crystal; symmetry; case; theory; remark; result
β-AlAgO2; -; oxygen interstitial (O_i); HSE06 hybrid DFT; -; "transition level above valence band (-1/-2) 2.13 eV; transition level below conduction band (-1/-2) 0.26 eV"
GaAs; -; substitutional selenium impurity at the arsenic site (SeAs); HSE06 hybrid DFT; shallow levels aren't counted; only stable charge 1 e
hexagonal GaI3O9; P63, No. 173; substitutional nitrogen impurity at the oxygen site (NO), Wyckoff 6c, x = 0.13, y = 0.55, z = 0.79, at equilibrium with the competing phases the host would decompose into; r2SCAN with HSE06 band edges; further charges may be stable; "formation energy with Fermi level at valence band top (charge +3) 2.06 eV; formation energy with Fermi level at valence band top (charge +2) 2.98 eV; formation energy with Fermi level at valence band top (charge +1) 4.22 eV; formation energy with Fermi level at valence band top (charge 0) 5.43 eV; formation energy with Fermi level at valence band top (charge -1) 7.62 eV"
Bi(TeO3)I; P21/c; -; HSE06 hybrid DFT; -; calculated layer band gap 3.52 eV
Er2RuIn; P4/mmm; (100) surface, ending in RuIn over 2 Er; r2SCAN meta-GGA; -; work function 4.0 eV
Si; -; zinc interstitial (Zn_i), defect formation energy minimized over growth conditions; r2SCAN with HSE06 band edges; further charges may be stable; formation energy with Fermi level in mid gap 2.43 eV
ZnTe; -; substitutional lithium impurity at the zinc site (LiZn), defect formation energy minimized over growth conditions; r2SCAN+rVV10 with HSE06 band edges; -; "formation energy with Fermi level at valence band top (charge 0) 0.91 eV; formation energy with Fermi level at valence band top (charge -1) 0.98 eV"
Ge0.75Pb0.25Se; Pnma, No. 62; chemically disordered alloy; r2SCAN+rVV10; -; "mean nearest neighbour distances (Ge–Se) 2.56 Å; mean nearest neighbour distances (Pb–Se) 2.87 Å"
hexagonal KAs4O6N3; P6/mmm, No. 191; (10-10) slab, terminated by half a layer of O over 2 As, from the bulk band edges; HSE06 hybrid DFT; -; ionization potential 5.5 eV
tetragonal VBa3O5; I4/mcm, No. 140; (110) slab, terminated by 2 O over Ba2V2O4, from the bulk band edges; r2SCAN+U; -; ionization potential 3.5 eV
monoclinic AsSeBr; P21/m, No. 11; -; r2SCAN+rVV10; -; volume 27 Å³/atom
Cs3Al2Sb3; P21/m; Ba on Cs's site, site 2e at 0.96 0.25 0.6, in the growth that favours it most; r2SCAN+rVV10 with HSE06 band edges; further charges may be stable; formation energy with Fermi level in mid gap 0.44 eV